DFT results

Mg2PI [R3m], same cell size and shape as Mg2AsI by GW (G0W0 from PBE) => calculated E_gap 2.0 eV